Simulation summary

We ran LDA on a sheet of ScTeCl (+1.2% uniaxial strain in its plane, at right angles to a shortest lattice vector) and found that its lateral strain ε_lat (in-plane) is -0.371 %.
When a nanosheet of Nb2Se2STe (+1% in-plane uniaxial strain perpendicular to the shortest lattice vector) is calculated with PBEsol, the lateral strain ε_lat (in-plane) is -0.409 %.
We ran PBEsol on a nanosheet of NaSbSeTe (uniaxially strained by +2.4% along a shortest lattice vector) and found that its lateral strain ε_lat (in-plane) is -1.188 %.
When a nanosheet of As2Se3 (+1.2% in-plane uniaxial strain perpendicular to the shortest lattice vector) is calculated with PBE, the lateral strain ε_lat (in-plane) is -0.168 %.
When a nanosheet of TaWS3Se (-2% in-plane uniaxial strain perpendicular to the shortest lattice vector) is calculated with PBEsol, the lateral strain ε_lat (in-plane) is 0.530 %.
When a nanosheet of In2GaSe2S (uniaxially strained by +0.75% along a shortest lattice vector) is calculated with PBEsol, the lateral strain ε_lat (in-plane) is -0.210 %.
When a nanosheet of MoSeTe (+2.4% in-plane uniaxial strain perpendicular to the shortest lattice vector) is calculated with PBE, the lateral strain ε_lat (in-plane) is -0.492 %.
When a nanosheet of MoReSe4 (-0.8% in-plane uniaxial strain perpendicular to the shortest lattice vector) is calculated with PBE, the lateral strain ε_lat (in-plane) is 0.180 %.
When a nanosheet of In6Se5S (uniaxially strained by -2% along a shortest lattice vector) is calculated with r²SCAN, the lateral strain ε_lat (in-plane) is 0.568 %.
When a nanosheet of ReMoS4 (+0.8% in-plane uniaxial strain perpendicular to the shortest lattice vector) is calculated with PBEsol, the lateral strain ε_lat (in-plane) is -0.136 %.
When a nanosheet of Bi5SbSeTe8 (uniaxially strained by +1.5% along a shortest lattice vector) is calculated with PBEsol, the lateral strain ε_lat (in-plane) is -0.388 %.
We ran PBE on a sheet of Bi2Br3I3 (+4.8% uniaxial strain in its plane, at right angles to a shortest lattice vector) and found that its lateral strain ε_lat (in-plane) is -1.808 %.
When a sheet of BiSb5Te9 (-1% uniaxial strain in its plane, at right angles to a shortest lattice vector) is calculated with PBE, the lateral strain ε_lat (in-plane) is 0.237 %.
We ran PBE on a nanosheet of NbMoS3Se (uniaxially strained by +1.5% along a shortest lattice vector) and found that its lateral strain ε_lat (in-plane) is -0.392 %.
We ran PBEsol on a sheet of VWS2Se2 (+4% uniaxial strain in its plane, at right angles to a shortest lattice vector) and found that its lateral strain ε_lat (in-plane) is -0.810 %.
We ran PBEsol on a nanosheet of WMoS4 (uniaxially strained by +2% along a shortest lattice vector) and found that its lateral strain ε_lat (in-plane) is -0.447 %.
When a sheet of SnGeSe2 (-1% uniaxial strain along a shortest lattice vector) is calculated with PBE, the lateral strain ε_lat (in-plane) is 0.975 %.
We ran PBE on a sheet of TiSnSSe3 (+2% uniaxial strain along a shortest lattice vector) and found that its lateral strain ε_lat (in-plane) is -0.524 %.
When a nanosheet of HfSnS2Te2 (-1.5% in-plane uniaxial strain perpendicular to the shortest lattice vector) is calculated with PBEsol, the lateral strain ε_lat (in-plane) is 0.462 %.
We ran PBE on a sheet of TiSnS4 (+3% uniaxial strain along a shortest lattice vector) and found that its lateral strain ε_lat (in-plane) is -0.823 %.
We ran PBEsol on a nanosheet of Sb2O2ClBr (+1.2% in-plane uniaxial strain perpendicular to the shortest lattice vector) and found that its lateral strain ε_lat (in-plane) is -0.562 %.
We ran PBEsol on a sheet of HfZrSe4 (-2.4% uniaxial strain in its plane, at right angles to a shortest lattice vector) and found that its lateral strain ε_lat (in-plane) is 0.525 %.
When a nanosheet of HfZrO4 (-1% in-plane uniaxial strain perpendicular to the shortest lattice vector) is calculated with PBEsol, the lateral strain ε_lat (in-plane) is 0.237 %.
When a nanosheet of AgInI2 (uniaxially strained by -1.6% along a shortest lattice vector) is calculated with PBE, the lateral strain ε_lat (in-plane) is 0.130 %.